Relaxed structures from a DFT study of these cases:
- interstitial O in Al5W (P6322)
- interstitial O next to a vacancy of Al in Al5W (P6322)
- interstitial O next to a vacancy of W in Al5W (P6322)

They can include metastable forms and reference structures, such as a clean host or a free molecule. Learned potentials proposed many of the starting structures, and made any amorphous part.

A periodic cell (Al179OW36), relaxed in r2SCAN:
216
Lattice="14.607 0 0 -7.3035 12.65 0 0 0 17.6692" pbc="T T T"
Al 3.225 0.008 0.01
Al 12.967 0 0.006
Al 0.818 1.419 0.018
Al 5.691 1.417 -0.002
Al 10.56 1.419 -0.002
Al 3.251 2.796 0.012
Al 12.991 2.796 0.011
Al 0.795 4.215 0.018
Al 10.534 4.217 0
Al -1.617 5.634 0.007
Al 3.25 5.626 0.014
Al -4.051 7.014 -0.001
Al 0.817 7.006 0.007
Al 5.686 7.011 0
Al -1.642 8.434 0
Al 3.226 8.428 0.002
Al 8.094 8.439 0.003
Al -4.052 9.858 0.001
Al 5.687 9.854 0
Al -1.617 11.227 0
Al 3.251 11.225 -0.001
Al 8.117 11.237 0.01
Al 2.429 1.42 2.232
Al 7.304 1.401 2.201
Al 12.172 1.4 2.214
W -0.005 2.81 2.237
W 4.879 2.807 2.197
W 9.731 2.809 2.198
Al 7.3 4.217 2.202
Al 12.171 4.215 2.229
Al -0.008 5.614 2.22
Al 4.863 5.616 2.21
Al 9.732 5.624 2.201
W -2.438 7.035 2.205
W 2.426 7.02 2.216
W 7.299 7.03 2.206
Al -4.874 8.441 2.211
Al -0.004 8.429 2.211
Al 4.865 8.428 2.211
Al -2.438 9.842 2.21
Al 2.429 9.832 2.208
Al 7.296 9.85 2.214
W -0.003 11.237 2.2
W 4.864 11.238 2.204
W -4.873 11.251 2.212
Al -2.437 12.648 2.211
Al 2.428 12.644 2.206
Al -0.01 0.015 2.25
Al 2.424 4.193 2.263
Al 1.641 0.02 4.44
Al 4.06 1.427 4.409
Al 8.922 1.413 4.412
Al 6.491 2.793 4.404
Al 11.327 2.779 4.405
Al 4.078 4.2 4.416
Al 8.935 4.218 4.406
Al 1.591 5.612 4.442
Al 6.48 5.642 4.415
Al 11.334 5.645 4.402
Al -0.824 7.008 4.422
Al 4.036 7.003 4.421
Al 8.908 7.02 4.412
Al -3.233 8.436 4.417
Al 1.635 8.42 4.423
Al 6.504 8.444 4.417
Al 4.044 9.849 4.415
Al -5.697 9.871 4.417
Al -0.826 9.852 4.417
Al -3.262 11.238 4.423
Al 1.605 11.22 4.411
Al 6.476 11.258 4.438
Al -0.793 12.647 4.408
Al 4.055 12.629 4.405
Al -0.833 1.457 4.492
Al 1.553 2.809 4.543
Al -0.825 4.188 4.451
Al 0.005 0.134 6.637
W 2.546 1.357 6.632
W 7.302 1.406 6.622
W 12.048 1.356 6.601
Al 4.895 2.802 6.621
Al 9.708 2.807 6.616
Al 2.467 4.174 6.622
Al 7.3 4.22 6.621
Al 12.127 4.207 6.568
W -0.012 5.602 6.622
W 4.871 5.622 6.624
W 9.719 5.63 6.615
Al -2.443 7.022 6.627
Al 2.425 7.013 6.628
Al 7.298 7.036 6.623
Al -0.009 8.425 6.637
Al 4.862 8.437 6.626
Al 9.731 8.442 6.619
W -2.434 9.831 6.626
W 2.427 9.828 6.623
W 7.3 9.855 6.626
Al -4.871 11.25 6.627
Al -0.001 11.238 6.624
Al 4.867 11.249 6.622
Al -2.422 12.644 6.618
Al 2.419 12.643 6.622
O -0.177 3.648 7.629
Al -1.461 2.83 8.654
Al 12.971 0.041 8.804
Al 0.888 1.407 8.819
Al 5.694 1.414 8.832
Al 10.557 1.433 8.83
Al 3.277 2.782 8.833
Al 8.12 2.798 8.836
Al 5.665 4.221 8.835
Al 10.56 4.205 8.805
Al 3.253 5.639 8.83
Al 8.125 5.639 8.831
Al -1.66 5.698 8.844
Al 0.813 6.987 8.837
Al 5.69 7.017 8.832
Al 10.539 7.022 8.831
Al -1.651 8.445 8.843
Al 3.218 8.425 8.83
Al 8.088 8.442 8.832
Al 0.824 9.849 8.836
Al -4.051 9.852 8.835
Al 5.687 9.872 8.829
Al -6.485 11.244 8.822
Al -1.603 11.227 8.836
Al 3.26 11.242 8.822
Al -4.038 12.623 8.835
Al 0.799 12.648 8.836
Al 0.891 4.224 8.924
Al 0.004 0.007 11.031
Al 9.747 0.003 11.03
Al 7.311 1.403 11.044
Al 12.189 1.431 11.017
W 4.879 2.81 11.045
W 9.745 2.815 11.037
Al -2.405 4.191 10.981
Al 7.309 4.22 11.04
Al -0.007 5.617 11.043
Al 4.876 5.628 11.045
Al 9.751 5.615 11.034
W 7.305 7.031 11.043
Al -4.871 8.437 11.044
Al 0.002 8.426 11.046
Al 4.87 8.44 11.036
Al -2.435 9.839 11.048
Al 2.438 9.841 11.038
Al 7.304 9.848 11.039
W -4.862 11.245 11.044
W 0.003 11.238 11.047
W 4.87 11.256 11.033
Al -2.422 12.647 11.044
Al 2.452 1.401 11.057
W 0.021 2.795 11.057
Al 2.464 4.213 11.083
W -2.441 7.039 11.057
W 2.437 7.029 11.054
Al 11.383 0.011 13.24
Al 8.925 1.42 13.248
Al 11.363 2.799 13.241
Al 8.95 4.217 13.249
Al 11.358 5.624 13.24
Al 8.925 7.009 13.246
Al 6.513 8.438 13.249
Al 4.051 9.86 13.248
Al 1.619 11.231 13.249
Al 6.485 11.235 13.249
Al 1.64 0.003 13.253
Al 4.057 1.418 13.259
Al 13.786 1.418 13.251
Al 1.616 2.791 13.266
Al 6.491 2.794 13.251
Al -0.795 4.217 13.251
Al 4.088 4.216 13.264
Al 1.613 5.638 13.26
Al 6.488 5.641 13.252
Al -0.819 7.011 13.257
Al 4.051 7.017 13.253
Al -3.23 8.432 13.257
Al 1.642 8.436 13.253
Al -5.69 9.857 13.253
Al -0.819 9.851 13.254
Al -3.254 11.23 13.256
Al -0.789 12.648 13.254
Al 0.001 0.002 15.467
Al 9.742 0 15.457
W 2.437 1.404 15.466
W 7.305 1.405 15.458
W 12.172 1.405 15.46
Al -0.001 2.811 15.467
Al 4.87 2.809 15.465
Al 9.742 2.811 15.457
Al -2.433 4.215 15.46
Al 2.435 4.215 15.474
Al 7.306 4.217 15.459
W 0 5.621 15.466
W 4.87 5.623 15.461
W 9.738 5.623 15.457
Al -2.436 7.022 15.462
Al 2.435 7.026 15.467
Al 7.304 7.031 15.458
Al -4.871 8.434 15.461
Al 0.001 8.429 15.463
Al 4.869 8.436 15.46
W -2.435 9.837 15.461
W 2.436 9.837 15.459
W 7.303 9.84 15.462
Al -4.871 11.247 15.466
Al 0.002 11.242 15.459
Al 4.869 11.248 15.458
Al -2.435 12.647 15.467
Al 8.123 2.795 17.664
Al 5.661 4.218 17.666
Al 8.123 5.639 17.665
Al 0.819 9.85 17.667
Al 0.795 12.648 17.664

A periodic cell (Al179OW36), relaxed in r2SCAN:
216
Lattice="14.607 0 0 -7.3035 12.65 0 0 0 17.6692" pbc="T T T"
Al 3.228 0.001 0.002
Al 12.972 0.006 0.013
Al 0.821 1.416 0
Al 5.69 1.42 0
Al 10.56 1.421 0.002
Al 3.247 2.798 0.013
Al 12.989 2.798 0
Al 0.798 4.22 0
Al 5.661 4.215 -0.002
Al 10.54 4.219 0.007
Al -1.612 5.63 0.013
Al 3.253 5.63 0.007
Al 8.128 5.638 -0.001
Al -4.046 7.011 -0.002
Al 0.819 7.011 0.002
Al 5.688 7.008 -0.001
Al -1.64 8.435 0
Al 8.094 8.437 -0.001
Al 5.689 9.857 -0.002
Al 3.254 11.229 0
Al 8.118 11.235 0.007
W 0 2.811 2.145
Al 9.733 0 2.205
Al 2.431 1.404 2.229
Al 7.307 1.403 2.204
Al 12.173 1.409 2.229
W 4.88 2.808 2.21
W 9.732 2.811 2.209
Al 7.306 4.22 2.206
Al 0.003 5.62 2.229
Al 4.865 5.617 2.208
Al 9.745 5.622 2.208
W -2.438 7.039 2.21
W 2.437 7.033 2.209
W 7.304 7.028 2.205
Al 0.002 8.437 2.205
Al 4.87 8.43 2.206
Al 9.734 8.434 2.206
Al -2.434 9.843 2.204
Al 2.431 9.837 2.204
Al 7.301 9.845 2.208
W -4.866 11.24 2.209
W 0 11.244 2.194
W 4.861 11.236 2.21
Al -2.432 12.646 2.205
Al -0.001 0.011 2.254
Al -2.425 4.212 2.254
Al 2.426 4.211 2.254
Al 4.127 1.396 4.427
Al 8.928 1.415 4.422
O 0 2.811 4.424
Al 6.509 2.799 4.411
Al 11.333 2.785 4.44
Al 4.101 4.219 4.427
Al 8.948 4.22 4.416
Al 6.489 5.64 4.419
Al 1.614 5.66 4.44
Al 11.337 5.659 4.427
Al 4.05 7.008 4.416
Al 8.913 7.016 4.419
Al -0.838 7.093 4.427
Al 1.63 8.428 4.422
Al 6.509 8.427 4.419
Al -3.244 8.454 4.411
Al 4.039 9.831 4.411
Al -0.825 9.87 4.408
Al 8.913 9.856 4.416
Al -3.255 11.241 4.422
Al 1.603 11.217 4.408
Al 6.472 11.205 4.427
Al -5.643 12.639 4.44
Al -0.777 12.646 4.408
Al 4.014 12.594 4.427
Al 13.676 1.303 4.503
Al 1.772 2.759 4.503
Al -0.841 4.371 4.503
Al 0.008 0.082 6.646
W 2.566 1.329 6.646
W 12.04 1.33 6.646
W 7.302 1.41 6.626
Al 4.877 2.814 6.628
Al 9.722 2.807 6.633
Al -2.367 4.169 6.646
Al 2.359 4.182 6.646
Al 7.303 4.217 6.627
W 4.859 5.617 6.625
W 9.748 5.616 6.625
W 0.001 5.775 6.646
Al -2.441 7.034 6.628
Al 2.439 7.044 6.633
Al 7.304 7.028 6.629
Al -4.869 8.433 6.627
Al 4.869 8.433 6.627
Al 0.005 8.46 6.64
W -2.437 9.835 6.626
W 2.439 9.839 6.626
W 7.304 9.85 6.625
Al -4.858 11.232 6.633
Al 0 11.244 6.629
Al 4.867 11.236 6.628
Al -2.414 12.633 6.64
Al 2.409 12.641 6.64
Al 0.829 1.461 8.744
Al -1.584 2.768 8.744
Al 0.755 4.204 8.744
Al 8.086 0 8.848
Al 12.959 0.002 8.823
Al 5.674 1.42 8.832
Al 10.529 1.42 8.847
Al 3.257 2.788 8.823
Al 8.109 2.797 8.843
Al 5.656 4.221 8.836
Al 10.542 4.198 8.821
Al -1.609 5.643 8.823
Al 3.234 5.639 8.821
Al 8.127 5.638 8.834
Al 0.834 7.038 8.847
Al 5.688 7.01 8.834
Al 10.558 7.005 8.836
Al -1.632 8.42 8.832
Al 3.236 8.446 8.843
Al 8.096 8.436 8.834
Al -4.042 9.841 8.843
Al 0.826 9.864 8.848
Al 5.696 9.858 8.836
Al -6.472 11.247 8.821
Al -1.609 11.219 8.848
Al 3.262 11.243 8.832
Al -4.06 12.625 8.847
Al 0.011 0.014 10.999
Al 2.427 1.402 11.029
Al 7.297 1.406 11.049
Al 12.173 1.414 11.029
W 0 2.811 10.999
W 4.865 2.812 11.042
W 9.728 2.812 11.048
Al 2.416 4.219 10.999
Al 7.298 4.219 11.045
Al 12.179 4.2 10.999
Al 0.007 5.617 11.029
Al 4.86 5.623 11.041
Al 9.742 5.614 11.041
W -2.434 7.024 11.042
W 2.44 7.036 11.048
W 7.304 7.028 11.045
Al 0 8.437 11.045
Al 4.874 8.436 11.045
Al 9.738 8.428 11.045
Al -2.432 9.833 11.049
Al 2.438 9.844 11.049
Al 7.309 9.846 11.041
W -4.865 11.235 11.048
W 4.872 11.247 11.042
Al -2.432 12.648 11.045
Al 2.432 12.648 11.045
W 0 11.244 11.06
Al 1.638 0.001 13.245
Al 11.383 0.007 13.248
Al -0.819 1.419 13.23
Al 4.041 1.421 13.248
Al 1.615 2.798 13.23
Al 11.354 2.798 13.245
Al -0.796 4.216 13.23
Al 4.064 4.219 13.243
Al 1.615 5.635 13.245
Al 11.356 5.627 13.243
Al -0.817 7.005 13.248
Al 6.491 11.237 13.243
Al 6.508 0.002 13.257
Al 8.916 1.421 13.254
Al 6.477 2.798 13.254
Al 8.943 4.216 13.253
Al 6.479 5.638 13.25
Al 4.049 7.014 13.253
Al 8.919 7.008 13.25
Al -3.227 8.427 13.254
Al 1.642 8.435 13.254
Al 6.512 8.437 13.25
Al -5.688 9.853 13.253
Al -0.821 9.852 13.257
Al 4.054 9.858 13.254
Al -3.254 11.228 13.254
Al 1.616 11.23 13.257
Al 0 2.811 15.442
Al -0.002 0.005 15.461
Al 4.865 0.002 15.461
Al 9.742 0.002 15.461
W 2.43 1.408 15.461
W 7.303 1.407 15.46
W 12.177 1.408 15.461
Al 4.862 2.813 15.46
Al 9.743 2.815 15.46
Al -2.429 4.216 15.461
Al 2.432 4.212 15.461
Al 7.302 4.217 15.46
W 0 5.617 15.461
W 4.868 5.622 15.458
W 9.739 5.622 15.458
Al -2.433 7.021 15.46
Al 2.435 7.022 15.46
Al 7.304 7.028 15.46
Al -4.869 8.432 15.46
Al 0 8.429 15.461
Al 4.87 8.434 15.46
W -2.436 9.838 15.46
W 2.436 9.839 15.46
W 7.304 9.84 15.458
Al -4.874 11.247 15.46
Al 0 11.244 15.461
Al 4.874 11.249 15.46
Al 8.097 0.002 17.665
Al 8.124 2.797 17.667
Al 3.229 8.433 17.667
Al -4.05 9.854 17.667
Al 0.822 9.853 17.665
Al -1.616 11.228 17.665

A periodic cell (Al179OW36), relaxed in r2SCAN:
216
Lattice="14.607 0 0 -7.3035 12.65 0 0 0 17.6692" pbc="T T T"
Al 8.079 0 -0.001
Al -1.532 2.742 0.02
Al 8.105 2.799 0.001
Al 0.785 4.107 0.028
Al 10.548 4.207 0.001
Al -1.604 5.614 0.012
Al 3.236 5.604 0
Al 8.12 5.613 0.002
Al -4.039 6.997 0.001
Al 0.825 6.975 0.006
Al 5.679 6.995 0
Al -1.629 8.418 -0.001
Al 3.219 8.416 0
Al -4.004 9.835 0.005
Al 5.675 9.83 0
Al 8.204 11.054 0
Al -1.631 11.239 -0.001
Al 3.206 11.194 0.009
Al 5.471 12.632 0
O 7.284 12.616 0
Al 0.048 0.126 1.953
Al 4.839 0.007 2.185
Al 9.733 0.006 2.207
Al 2.352 1.435 2.16
Al 7.289 1.404 2.204
Al 12.194 1.408 2.212
W 4.854 2.811 2.199
W 9.73 2.813 2.211
Al -2.439 4.224 2.212
Al 2.415 4.207 2.203
Al 7.288 4.217 2.208
Al -0.005 5.63 2.216
Al 4.857 5.617 2.207
Al 9.734 5.621 2.209
W -2.439 7.036 2.215
W 2.432 7.029 2.215
W 7.297 7.03 2.209
Al -0.001 8.427 2.21
Al 4.858 8.43 2.213
Al 9.729 8.436 2.204
Al -2.425 9.841 2.21
Al 2.422 9.829 2.213
Al 7.289 9.877 2.203
W -4.851 11.233 2.214
W -0.004 11.244 2.208
W 4.827 11.232 2.222
W -0.034 2.893 2.304
Al 1.615 0.012 4.383
Al 6.498 0.006 4.408
Al 11.375 0.007 4.417
Al 4.015 1.416 4.388
Al 8.911 1.424 4.415
Al 13.786 1.41 4.406
Al 1.611 2.805 4.434
Al 6.469 2.794 4.413
Al 11.362 2.798 4.413
Al -0.811 4.235 4.443
Al 4.066 4.22 4.415
Al 8.938 4.217 4.418
Al 1.605 5.628 4.416
Al 6.478 5.643 4.418
Al 11.341 5.643 4.423
Al -0.827 7.023 4.425
Al 4.044 7.01 4.421
Al 8.913 7.016 4.415
Al -3.236 8.443 4.417
Al 1.638 8.432 4.424
Al 6.506 8.452 4.41
Al -0.821 9.858 4.418
Al 4.049 9.857 4.423
Al 8.91 9.861 4.412
Al -3.256 11.237 4.415
Al 1.614 11.233 4.415
Al 6.499 11.266 4.37
Al 0 0.002 6.61
Al 4.866 0.007 6.614
Al 9.739 0.003 6.622
W 2.434 1.407 6.625
W 7.301 1.408 6.625
W 12.169 1.409 6.631
Al -0.006 2.809 6.635
Al 4.864 2.808 6.619
Al 9.737 2.814 6.626
Al 2.433 4.221 6.625
Al 7.299 4.218 6.624
Al 12.164 4.22 6.628
W -0.001 5.628 6.633
W 4.87 5.625 6.629
W 9.731 5.627 6.63
Al -2.44 7.033 6.63
Al 2.433 7.03 6.628
Al 7.3 7.034 6.624
Al -4.873 8.44 6.623
Al -0.001 8.438 6.63
Al 4.87 8.437 6.624
W -2.436 9.844 6.627
W 2.434 9.843 6.628
W 7.301 9.844 6.623
Al -0.001 11.25 6.623
Al -4.875 11.254 6.619
Al 4.878 11.25 6.621
Al 3.232 0 8.829
Al 8.102 0 8.833
Al 12.973 0.002 8.837
Al 0.819 1.418 8.835
Al 5.691 1.42 8.831
Al 10.562 1.422 8.837
Al -1.616 2.799 8.84
Al 3.254 2.797 8.832
Al 8.126 2.798 8.833
Al 0.795 4.216 8.837
Al 5.663 4.215 8.831
Al 10.533 4.22 8.839
Al -1.615 5.638 8.838
Al 3.255 5.639 8.835
Al 8.123 5.642 8.834
Al -4.051 7.017 8.837
Al 0.819 7.012 8.838
Al 5.689 7.015 8.836
Al -1.64 8.437 8.836
Al 3.231 8.435 8.833
Al 8.098 8.441 8.836
Al -4.05 9.858 8.832
Al 0.824 9.855 8.835
Al 5.691 9.857 8.835
Al -6.485 11.236 8.833
Al -1.612 11.232 8.83
Al 3.261 11.233 8.833
Al 9.746 0 11.046
Al 2.436 1.399 11.034
Al 7.311 1.404 11.039
W 0.001 2.811 11.044
W 4.875 2.813 11.036
W 9.743 2.812 11.042
Al 2.439 4.218 11.044
Al 7.308 4.218 11.039
Al 4.871 5.622 11.041
Al 9.743 5.624 11.046
W -2.431 7.027 11.044
W 2.436 7.03 11.04
W 7.307 7.03 11.041
Al -4.867 8.436 11.047
Al 0.003 8.43 11.045
Al 4.872 8.436 11.046
Al -2.432 9.839 11.043
Al 2.441 9.839 11.045
Al 7.304 9.85 11.048
W -4.864 11.244 11.039
W 0.008 11.241 11.039
W 4.875 11.245 11.047
Al -2.427 12.644 11.041
Al 0.002 0.001 11.059
Al 12.184 1.405 11.05
Al -2.427 4.218 11.056
Al 0 5.617 11.051
Al 4.073 1.415 13.227
Al 1.623 2.798 13.235
Al 6.495 2.795 13.244
Al 6.483 5.635 13.245
Al 4.049 7.007 13.248
Al 6.512 8.435 13.246
Al -0.784 12.643 13.247
Al -0.797 1.404 13.286
Al 8.93 1.419 13.252
Al 11.36 2.798 13.254
Al -0.781 4.185 13.281
Al 4.071 4.204 13.253
Al 8.947 4.218 13.251
Al -3.244 5.631 13.261
Al 1.622 5.631 13.254
Al -0.815 7 13.256
Al 8.921 7.015 13.254
Al -3.222 8.429 13.254
Al 1.648 8.432 13.252
Al -0.817 9.849 13.251
Al -5.681 9.855 13.252
Al 4.067 9.861 13.259
Al -3.258 11.239 13.256
Al 1.62 11.227 13.254
Al 6.507 11.261 13.299
Al -5.672 12.644 13.263
Al 4.085 12.647 13.257
W 2.523 1.417 15.365
W 7.314 9.796 15.447
Al 4.878 0 15.457
W 7.313 1.406 15.454
W 12.153 1.415 15.456
Al 0.066 2.755 15.509
Al 4.878 2.811 15.453
Al 9.735 2.82 15.459
Al -2.413 4.194 15.484
Al 2.436 4.195 15.467
Al 7.299 4.213 15.459
W 0.007 5.609 15.47
W 4.871 5.62 15.454
W 9.74 5.618 15.461
Al -2.428 7.014 15.465
Al 2.437 7.015 15.462
Al 7.301 7.012 15.456
Al -4.861 8.432 15.462
Al 0.008 8.42 15.461
Al 4.871 8.422 15.456
W -2.429 9.833 15.458
W 2.44 9.834 15.46
Al 0.001 11.24 15.461
Al -4.877 11.264 15.458
Al 4.909 11.251 15.466
Al 2.441 12.643 15.465
Al 0.085 0.105 15.716
Al 3.141 0.044 17.649
Al 3.164 2.733 17.641
Al 5.663 1.418 17.657
Al 10.52 1.45 17.664
Al 5.629 4.202 17.663
Al 8.091 8.374 17.66
Al 0.801 9.839 17.667

A periodic cell (Al180OW35), relaxed in r2SCAN:
216
Lattice="14.607 0 0 -7.3035 12.65 0 0 0 17.6692" pbc="T T T"
Al 12.983 0.049 0.017
Al 5.677 1.424 -0.001
Al 0.829 1.46 0.016
Al -1.585 2.769 0.016
Al 3.204 2.786 0.017
Al 0.756 4.205 0.016
Al -1.58 5.598 0.017
Al -1.637 8.421 -0.001
Al 3.264 11.238 -0.001
Al 2.478 1.379 2.208
Al 7.303 1.407 2.205
Al 12.127 1.381 2.208
W 4.881 2.813 2.213
W 9.729 2.814 2.2
Al 2.476 4.244 2.212
Al 7.303 4.219 2.204
Al 12.128 4.239 2.212
Al 4.875 5.626 2.205
Al 9.732 5.626 2.205
Al 0.001 5.674 2.208
W -2.442 7.037 2.213
W 2.442 7.034 2.2
W 7.304 7.028 2.207
Al 0.002 8.444 2.201
Al 4.871 8.432 2.204
Al 9.736 8.432 2.204
Al -2.435 9.838 2.205
Al 2.435 9.839 2.205
Al 7.304 9.832 2.205
W -4.867 11.235 2.2
W 0 11.244 2.202
W 4.865 11.233 2.213
Al -2.427 12.643 2.201
Al 2.424 12.647 2.201
Al 7.307 12.601 2.212
Al 1.645 0.026 4.402
Al 6.526 0 4.412
Al 13.674 1.283 4.373
Al 4.124 1.403 4.442
Al 8.929 1.421 4.415
Al 1.79 2.767 4.373
Al 6.514 2.801 4.415
Al 11.372 2.779 4.402
Al 4.133 4.222 4.427
Al 8.958 4.218 4.417
Al -0.857 4.383 4.373
Al 1.589 5.629 4.402
Al 6.5 5.639 4.424
Al 11.318 5.685 4.427
Al 4.043 7 4.417
Al 8.908 7.026 4.424
Al -0.843 7.086 4.442
Al 1.635 8.424 4.415
Al 6.503 8.418 4.424
Al -3.248 8.457 4.415
Al 4.038 9.825 4.415
Al -0.828 9.868 4.412
Al 8.909 9.866 4.417
Al -3.261 11.239 4.415
Al 1.606 11.215 4.412
Al 6.459 11.176 4.427
Al 4.022 12.593 4.442
O 0 2.811 4.645
Al -0.001 0.011 6.631
W 7.306 1.407 6.624
Al 0 2.811 6.555
Al 4.88 2.816 6.637
Al 9.743 2.808 6.626
Al -2.424 4.212 6.631
Al 2.425 4.21 6.631
Al 7.311 4.216 6.629
W 4.863 5.618 6.629
W 9.745 5.62 6.629
Al -2.445 7.035 6.637
Al 2.43 7.025 6.626
Al 7.304 7.028 6.632
Al -4.872 8.441 6.629
Al 0.004 8.447 6.643
Al 4.864 8.427 6.629
W -2.437 9.841 6.624
W 2.434 9.836 6.624
W 7.302 9.846 6.629
Al 0 11.244 6.629
Al 4.868 11.232 6.637
Al -4.869 11.25 6.626
Al -2.425 12.639 6.643
Al 2.42 12.647 6.643
W 2.476 1.39 6.652
W 12.138 1.377 6.652
W -0.007 5.666 6.652
Al 8.09 0.002 8.843
Al 0.826 1.428 8.828
Al 5.689 1.423 8.837
Al 10.553 1.418 8.845
Al 3.26 2.798 8.84
Al 8.125 2.796 8.836
Al 12.996 2.787 8.828
Al 0.785 4.218 8.828
Al 5.665 4.221 8.839
Al 10.536 4.211 8.833
Al -1.619 5.641 8.84
Al 3.248 5.637 8.833
Al 8.125 5.639 8.836
Al 0.821 7.019 8.845
Al 5.69 7.01 8.836
Al 10.554 7.012 8.839
Al -1.642 8.432 8.837
Al 3.228 8.433 8.836
Al 8.095 8.434 8.836
Al -4.049 9.855 8.836
Al 0.826 9.859 8.843
Al 5.692 9.85 8.839
Al -6.48 11.236 8.833
Al -1.613 11.222 8.843
Al 3.257 11.229 8.837
Al -4.07 12.647 8.845
Al 5.663 12.645 8.84
Al 0.002 0.002 11.041
Al 4.871 -0.001 11.045
Al 9.736 -0.001 11.045
Al 2.433 1.407 11.043
Al 7.302 1.409 11.045
Al 12.174 1.406 11.043
W 0 2.811 11.038
W 4.87 2.814 11.044
W 9.736 2.814 11.042
Al -2.434 4.214 11.041
Al 2.432 4.217 11.041
Al 7.303 4.217 11.045
Al 0 5.62 11.043
Al 4.868 5.622 11.044
Al 9.738 5.621 11.044
W -2.438 7.027 11.044
W 2.438 7.028 11.042
W 7.304 7.028 11.044
Al -4.869 8.433 11.045
Al 0 8.435 11.045
Al 4.869 8.434 11.045
Al -2.436 9.836 11.045
Al 2.438 9.839 11.045
Al 7.304 9.84 11.044
W -4.87 11.241 11.042
W 0 11.244 11.045
W 4.871 11.242 11.044
Al 6.512 0.001 13.249
Al 11.378 0 13.247
Al 4.049 1.42 13.247
Al 8.915 1.423 13.249
Al 11.349 2.797 13.247
Al 8.942 4.218 13.25
Al 1.617 5.639 13.247
Al -0.82 7.013 13.247
Al 4.051 7.013 13.25
Al 1.644 8.435 13.249
Al -0.822 9.855 13.249
Al 8.917 9.852 13.25
Al -3.255 11.226 13.249
Al 1.614 11.227 13.249
Al -5.663 12.647 13.247
Al -0.82 1.425 13.25
Al 1.611 2.794 13.25
Al 6.478 2.796 13.254
Al -0.791 4.214 13.25
Al 4.071 4.215 13.252
Al -3.251 5.635 13.252
Al 6.48 5.639 13.252
Al 8.917 7.009 13.252
Al -3.226 8.428 13.254
Al 6.513 8.435 13.252
Al 4.052 9.859 13.254
Al 6.483 11.234 13.252
W 2.445 1.394 15.441
W 12.158 1.402 15.441
Al 9.731 2.814 15.449
W 0.005 5.636 15.441
Al 2.44 7.033 15.449
Al -4.868 11.237 15.449
Al 0.006 0.01 15.456
Al 4.871 -0.001 15.452
W 7.301 1.407 15.461
Al 0 2.811 15.495
Al 4.857 2.811 15.462
Al -2.429 4.206 15.456
Al 2.423 4.217 15.456
Al 7.296 4.216 15.459
W 4.864 5.621 15.458
W 9.742 5.618 15.458
Al -2.428 7.017 15.462
Al 7.304 7.028 15.457
Al -4.864 8.427 15.459
Al 0 8.436 15.452
Al 4.872 8.441 15.459
W -2.434 9.836 15.461
W 2.437 9.841 15.461
W 7.305 9.844 15.458
Al 0 11.244 15.458
Al 4.875 11.255 15.462
Al 2.432 12.649 15.452
Al 10.549 1.429 17.65
Al 0.832 7.017 17.65
Al -4.077 12.638 17.65
Al 8.09 0.005 17.666
Al 8.109 2.799 17.666
Al 5.646 4.216 17.667
Al 10.508 4.211 17.657
Al 8.115 5.636 17.662
Al 3.261 5.661 17.657
Al -4.039 6.998 17.667
Al 5.693 7.021 17.662
Al 3.239 8.445 17.666
Al 8.103 8.426 17.662
Al -4.044 9.84 17.666
Al 0.828 9.859 17.666
Al 5.697 9.87 17.667
Al -6.466 11.212 17.657
Al -1.614 11.22 17.666
